Computed values

Within HSE06, a neutral missing germanium atom (next to 2 Ge and 2 Si) in SiGe (P-4m2, tetragonal) (64-site supercell) is found to have a maximum site-projected spin moment of 0.163 μB.
Within r²SCAN+rVV10, Rh2LaB2N (I4/mmm, tetragonal) is found to have a density of states within about 0.2 eV of the Fermi energy of 0.161 states/eV per atom.
Within r²SCAN, the (001) surface of LaZnAl (Pnma) (11.2 Å film) is found to have a specific surface energy of 1.41 J/m2.
A 2D sheet of HfScTe4 (P2/m, monoclinic) (layer count 1) was studied in r²SCAN+D3(BJ), where its workfunction equals 5.76 eV.
Within HSE06, the (10-10) surface of Al3PtY3Si2 (P-62m, hexagonal) (film thickness 11.8 Å) is found to have a workfunction of 2.98 eV.
PbSn3MgSe5 (Cm, monoclinic) was studied in HSE06, where its atomic volume equals 26.6 Å3/atom.
The (100) surface of CuPdSrGe2 (I-4m2, tetragonal) (film thickness 6.5 Å) was studied in PBEsol, where its density of states within about 0.2 eV of the Fermi energy equals 0.664 states/eV per atom.
Mn6CN2 (P-31m, trigonal) was studied in MACE-MPA-0 (machine-learned potential), where its atomic volume equals 9.6 Å3/atom.
Within SevenNet-l3i5 (machine-learned potential), a neutral missing palladium atom in AlPd2Sc4 (R-3m, rhombohedral) (28-atom supercell, referenced to the pure elements) is found to have a formation energy E_f of 2.56 eV.
Cobalt replacing nickel (site 3 of 3) in Ni3PtO6 (R3, rhombohedral) (1 out of 12) was studied in HSE06 (remark: doubtful: the run may have ended in a false, metastable or unconverged electronic or spin state), where its calculated maximum bandgap in the neighbourhood of the Fermi energy equals 0.382 eV, its calculated highest occupied to lowest unoccupied eigenvalue gap equals 0.000 eV and its maximum site-projected spin moment equals 1.705 μB.
Y6C2NTe3 (C2/m, monoclinic) was studied in LDA (remark: doubtful: it includes the strain energy of another functional's geometry), where its ΔEf equals -1.25 eV per atom.
Within r²SCAN, chlorine replacing oxygen (4-fold site) in orthorhombic TiLaO3 (1 out of 24) is found to have a length of lattice vector a of 5.603 Å, a b lattice parameter of 8.084 Å, a length of lattice vector c of 5.587 Å, an average of the 2 shortest interatomic distances from the doping site of 2.321 Å and a ΔV_atom/V_atom of 3.007 %.
AlInLa (Pnma, orthorhombic) was studied in SevenNet-0 (machine-learned potential), where its VRH shear modulus G equals 11.97 GPa, its polycrystalline Young's modulus (Hill) equals 33.48 GPa and its VRH Poisson's ratio equals 0.398.
The (100) surface of AlIn2N2As (Imm2, orthorhombic) (film thickness 9.2 Å) was studied in LDA (remark: doubtful: it includes the strain energy of another functional's geometry), where its specific surface energy equals 1.05 J/m2.
Tantalum replacing tungsten in WMnBa2O6 (I4/mmm, tetragonal) (1 out of 4) was studied in r²SCAN (remark: not the ground state; doubtful: it includes the strain energy of another functional's geometry), where its ΔE_sub equals -2.19 eV.
HfCuZn (P-6m2) was studied in PBEsol, where its ΔEf equals -0.19 eV per atom.
Silver replacing cadmium in CdYbNa2Sb2 (Pmc21, orthorhombic) (1 out of 4) was studied in N12 (remark: doubtful; 4f moments left out), where its cell spin magnetic moment equals 0.000 μB and its maximum site-projected spin moment equals 0.000 μB.
Within HSE06, HfCoPt2 (I4/mmm) is found to have a net spin moment of 0.53 μB/atom.
A neutral Li interstitial in VOF (P41212) (24-atom cell) was studied in r²SCAN, where its cell spin magnetic moment equals 17 μB and its maximum site-projected spin moment equals 1.784 μB.
Within PBEsol+D3, SrBa3O8 (Immm, orthorhombic) is found to have an electron band mass of 0.58 m_e.
Within HSE06, the (010) surface of CuAgCs2O4 (Amm2, orthorhombic) (film thickness 7.8 Å) is found to have a conduction band minimum below the vacuum level of 2.28 eV.
Germanium replacing oxygen (1-fold site) in tetragonal TiPbO3 (1 out of 18) was studied in MGGAC, where its cell spin magnetic moment equals 2.002 μB and its maximum site-projected spin moment equals 0.548 μB.
Molybdenum replacing ruthenium (site 4 of 5) in Co3Ru5 (P3m1, trigonal) (Mo doping level: 5%) was studied in PBEsol, where its length of lattice vector a equals 2.644 Å, its length of lattice vector c equals 16.35 Å, its average of the 12 shortest interatomic distances from the doping site equals 2.621 Å and its ΔV_atom/V_atom equals 0.428 %.
Within PBEsol, NiY8 (P-62m, hexagonal) is found to have a density of states within about 0.4 eV of the Fermi energy of 1.233 states/eV per atom.
A neutral iridium antisite on the lanthanum site (site 3 of 3) in Ir3La7 (P63mc, hexagonal) (40-atom cell, La-rich growth conditions) was studied in HSE06 (remark: doubtful: it includes the strain energy of another functional's geometry), where its formation energy E_f equals 2.79 eV.
ZrNb2MoS8 (Pmm2) was studied in optB86b-vdW (remark: doubtful: a missing or small moment may come from starting with too little spin, or none), where its density of states within about 0.4 eV of the Fermi energy equals 0.556 states/eV per atom and its maximum site-projected spin moment equals 0.000 μB.
NaBe2Zn2P3 (C2/m) was studied in HSE06, where its calculated VBM–CBM gap equals 0.71 eV.
In3GaMg2O8 (R3m, rhombohedral) was studied in BEEF-vdW, where its harmonic average of the effective mass of holes over crystal directions equals 1.440 m_e and its median ħω of optical transitions equals 8.437 eV.
Gallium replacing tungsten in a sheet of WSeTe (Ga doping level: 6.25%) was studied in mTASK, where its density of states within about 0.4 eV of the Fermi energy equals 0.184 states/eV per atom.
Within r²SCAN, gallium replacing platinum (next to 8 Ni and 4 Pt) in Ni5Pt5Co2 (C2/m, monoclinic) (1 out of 15) is found to have a ΔE_sub of -1.10 eV.
Lead replacing zirconium (6-fold site) in AlZr3C2 MAX phase (P63/mmc, hexagonal) (1 out of 18) was studied in r²SCAN-L, where its density of states within about 0.4 eV of the Fermi energy equals 0.350 states/eV per atom.
Within r²SCAN, CuAgF6 (R-3, rhombohedral) (remark: without LO-TO splitting) is found to have a highest Γ-point phonon frequency of 514 cm⁻¹.